[rev-vdW-DF2 with spin-orbit coupling] GaS multilayer (N = 4) with stacking sequence (AbbA)(BccB)(AbbA)(BaaB), stacking listed bottom to top, anions in uppercase (remark: not checked against measurements): atom-averaged electrostatic potential of layer 2 minus that of layer 1 (counting from the bottom) = -8.8 mV, atom-averaged electrostatic potential of layer 3 minus that of layer 2 (counting from the bottom) = 16.8 mV, atom-averaged electrostatic potential of layer 4 minus that of layer 3 (counting from the bottom) = -7.0 mV
[DFT (LDA)] WS₂, 6 layers, stacking sequence AbA/BcB/CaC/AbA/CaC/AbA, stacking listed bottom to top, anions in uppercase (remark: not checked against measurements): atom-averaged electrostatic potential of layer 2 minus that of layer 1 (counting from the bottom) = -67.1 mV, atom-averaged electrostatic potential of layer 3 minus that of layer 2 (counting from the bottom) = -79.0 mV, atom-averaged electrostatic potential of layer 4 minus that of layer 3 (counting from the bottom) = -77.5 mV, atom-averaged electrostatic potential of layer 5 minus that of layer 4 (counting from the bottom) = 77.0 mV, atom-averaged electrostatic potential of layer 6 minus that of layer 5 (counting from the bottom) = -90.7 mV
[rev-vdW-DF2 with spin-orbit coupling] 4 layers of GaSe stacked AbbA BccB CbbC BaaB (anion sites in capitals), stacking listed bottom to top, anions in uppercase (remark: not checked against measurements): atom-averaged electrostatic potential of layer 2 minus that of layer 1 (counting from the bottom) = -13.0 mV, atom-averaged electrostatic potential of layer 3 minus that of layer 2 (counting from the bottom) = 1.6 mV, atom-averaged electrostatic potential of layer 4 minus that of layer 3 (counting from the bottom) = -37.8 mV
[DFT (LDA)] a 6-layer stack of MoS2 in AbA CaC AbA BcB CaC AbA stacking, sites lettered from the bottom, anions in capitals (remark: not checked against measurements): atom-averaged electrostatic potential of layer 2 minus that of layer 1 (counting from the bottom) = 95.0 mV, atom-averaged electrostatic potential of layer 3 minus that of layer 2 (counting from the bottom) = -81.5 mV, atom-averaged electrostatic potential of layer 4 minus that of layer 3 (counting from the bottom) = -83.0 mV, atom-averaged electrostatic potential of layer 5 minus that of layer 4 (counting from the bottom) = -83.2 mV, atom-averaged electrostatic potential of layer 6 minus that of layer 5 (counting from the bottom) = -96.8 mV
[rev-vdW-DF2 with spin-orbit coupling] a 6-layer stack of WSe2 in AbA CaC AbA BcB AbA BcB stacking, sites lettered from the bottom, anions in capitals (remark: not checked against measurements): atom-averaged electrostatic potential of layer 2 minus that of layer 1 (counting from the bottom) = 59.9 mV, atom-averaged electrostatic potential of layer 3 minus that of layer 2 (counting from the bottom) = -51.5 mV, atom-averaged electrostatic potential of layer 4 minus that of layer 3 (counting from the bottom) = -50.9 mV, atom-averaged electrostatic potential of layer 5 minus that of layer 4 (counting from the bottom) = 49.3 mV, atom-averaged electrostatic potential of layer 6 minus that of layer 5 (counting from the bottom) = -59.9 mV